Calculated properties

## magnesium tin antimonide (MgSnSb2) in I-42d, tetragonal, temperature: 300
r2SCAN results
lattice thermal conductivity along the most conductive direction at 300 K (BTE, r2SCAN): 10.01 W/m-K
isotope-pure κ_ph at T = 300 K, averaged over directions (BTE, r2SCAN): 9.93 W/m-K
four-phonon contribution to the total scattering rate of heat-carrying phonons at 300 K (BTE, r2SCAN): 16.2 %
κ-weighted median phonon MFP (r2SCAN, BTE, 300 K): 444.7 nm
lattice thermal conductivity along the a axis at 300 K from the Boltzmann transport equation with r2SCAN: 9.66 W/m-K
κ_ph(300 K) parallel to b from the Peierls–Boltzmann equation at the r²SCAN level: 9.66 W/m-K

## Mo2O3(PO4)2 in Fmm2, temperature: 300
r2SCAN results
lattice thermal conductivity along the most conductive direction at 300 K (BTE, r2SCAN): 2.82 W/m-K
isotope-pure κ_ph at T = 300 K, averaged over directions (BTE, r2SCAN): 1.85 W/m-K
four-phonon contribution to the total scattering rate of heat-carrying phonons at 300 K (BTE, r2SCAN): 34.8 %
κ-weighted median phonon MFP (r2SCAN, BTE, 300 K): 1.9 nm
lattice thermal conductivity along the a axis at 300 K from the Boltzmann transport equation with r2SCAN: 2.82 W/m-K
κ_ph(300 K) parallel to b from the Peierls–Boltzmann equation at the r²SCAN level: 1.42 W/m-K

## cubic Sc2O3 in Ia-3, cubic, temperature: 300
r2SCAN results
lattice thermal conductivity along the most conductive direction at 300 K (BTE, r2SCAN): 14.16 W/m-K
isotope-pure κ_ph at T = 300 K, averaged over directions (BTE, r2SCAN): 14.19 W/m-K
four-phonon contribution to the total scattering rate of heat-carrying phonons at 300 K (BTE, r2SCAN): 2.0 %
κ-weighted median phonon MFP (r2SCAN, BTE, 300 K): 75.7 nm
lattice thermal conductivity along the a axis at 300 K from the Boltzmann transport equation with r2SCAN: 14.16 W/m-K
κ_ph(300 K) parallel to b from the Peierls–Boltzmann equation at the r²SCAN level: 14.16 W/m-K
measured: thermal conductivity = 16.5 W/(m K) (single crystal)

## MgAl2O4 spinel in Fd-3m, temperature: 300
r2SCAN results
lattice thermal conductivity along the most conductive direction at 300 K (BTE, r2SCAN): 35.69 W/m-K
isotope-pure κ_ph at T = 300 K, averaged over directions (BTE, r2SCAN): 36.25 W/m-K
four-phonon contribution to the total scattering rate of heat-carrying phonons at 300 K (BTE, r2SCAN): 2.6 %
κ-weighted median phonon MFP (r2SCAN, BTE, 300 K): 87.5 nm
lattice thermal conductivity along the a axis at 300 K from the Boltzmann transport equation with r2SCAN: 35.69 W/m-K
κ_ph(300 K) parallel to b from the Peierls–Boltzmann equation at the r²SCAN level: 35.69 W/m-K
measured: thermal conductivity = 0.15 W/(cm K), or 15 W/(m K) (spinel, single crystal, 298 K)

## terbium manganese vanadium oxide (Tb2MnVO8) in I-4m2, tetragonal, temperature: 300
r2SCAN+rVV10 results
remark: without scattering by spins
lattice thermal conductivity along the most conductive direction at 300 K (BTE, r2SCAN): 9.79 W/m-K
isotope-pure κ_ph at T = 300 K, averaged over directions (BTE, r2SCAN): 8.62 W/m-K
lattice thermal conductivity along the a axis at 300 K from the Boltzmann transport equation with r2SCAN: 8.03 W/m-K
κ_ph(300 K) parallel to b from the Peierls–Boltzmann equation at the r²SCAN level: 8.03 W/m-K
c-axis κ_lat at 300 K from first-principles Boltzmann transport (r²SCAN): 9.79 W/m-K

## Ge9Si in I-4, tetragonal, temperature: 300
r2SCAN results
lattice thermal conductivity along the most conductive direction at 300 K (BTE, r2SCAN): 41.88 W/m-K
isotope-pure κ_ph at T = 300 K, averaged over directions (BTE, r2SCAN): 46.05 W/m-K
four-phonon contribution to the total scattering rate of heat-carrying phonons at 300 K (BTE, r2SCAN): 6.4 %
κ-weighted median phonon MFP (r2SCAN, BTE, 300 K): 448.1 nm
lattice thermal conductivity along the a axis at 300 K from the Boltzmann transport equation with r2SCAN: 41.88 W/m-K
κ_ph(300 K) parallel to b from the Peierls–Boltzmann equation at the r²SCAN level: 41.88 W/m-K

## scandium tungsten nitride (Sc2WN4) in Fd-3m, cubic, temperature: 300
r2SCAN results
lattice thermal conductivity along the most conductive direction at 300 K (BTE, r2SCAN): 19.15 W/m-K
isotope-pure κ_ph at T = 300 K, averaged over directions (BTE, r2SCAN): 19.25 W/m-K
four-phonon contribution to the total scattering rate of heat-carrying phonons at 300 K (BTE, r2SCAN): 3.5 %
κ-weighted median phonon MFP (r2SCAN, BTE, 300 K): 143.6 nm
lattice thermal conductivity along the a axis at 300 K from the Boltzmann transport equation with r2SCAN: 19.15 W/m-K
κ_ph(300 K) parallel to b from the Peierls–Boltzmann equation at the r²SCAN level: 19.15 W/m-K

## magnesium vanadium oxide (Mg4V2O9) in P-3c1, trigonal
r2SCAN results
lattice thermal conductivity along the most conductive direction at 300 K (BTE, r2SCAN): 5.12 W/m-K
ratio of lattice thermal conductivity to coefficient of linear thermal expansion at 300 K (r2SCAN): 0.47 MW/m